1. HfO2 (Pca21), C–Y complex (C_O–Y_Hf), charge 0, spin 1/2, on the O site with 4 Hf at a mean 2.18 Å, about C1 symmetry, nucleus: Hf with 6 O at 2.06 to 2.24 Å and 1 C at 2.38 Å, 2.38 Å from the atom with the most spin: DFT-HSE06 (remark: the electron may be partly the host's own; the isotropic part lacks core polarization) principal component of A(¹⁷⁷Hf) with the smallest absolute value 64.2 MHz, hafnium-177 hyperfine interaction tensor eigenvalue with the middle absolute value 65.6 MHz, largest-magnitude principal value of the ¹⁷⁷Hf hyperfine tensor 86.1 MHz